Ta3Pd2 (I4/mmm), Au_Pd, 10% Au by DFT (r2SCAN) -> DOS within ~0.4 eV of EF 0.672 states/eV per atom
Pt2Si (P31m), Zn_Pt (4-fold site), 1 in 18 by hybrid DFT (HSE06) -> DOS within ~0.4 eV of EF 0.100 states/eV per atom
SrAgO2 (P4/mmm) by r²SCAN+rVV10 -> DOS within ~0.4 eV of EF 0.153 states/eV per atom
Y2PTe (R-3m), As_P, 7.69% As by r²SCAN+SOC -> DOS within ~0.4 eV of EF 0.347 states/eV per atom
Ti3Se4 (P63/m), Al substituting for Ti, 1 in 12 by DFT (r2SCAN) -> DOS within ~0.4 eV of EF 0.620 states/eV per atom
Ba6Sr5CaMg4 (C2/m) by DFT (PBEsol) -> DOS within ~0.4 eV of EF 1.274 states/eV per atom, ΔE_mix vs. Immm Ba3Sr3Mg2 and Immm Ba3Ca3Mg2 2.670 meV/atom
La8PtAs3Te4 (R-3m) by BEEF-vdW -> DOS within ~0.4 eV of EF 0.688 states/eV per atom
HfCrAl4 (Pmma), Sc_Hf, 25% Sc by vdW-DF-C09 -> DOS within ~0.4 eV of EF 0.579 states/eV per atom, spin polarisation of the electronic states near the Fermi level -7.78 %, total magnetic moment per cell 4.493 Bohr magnetons, largest atomic spin magnetic moment 1.374 Bohr magnetons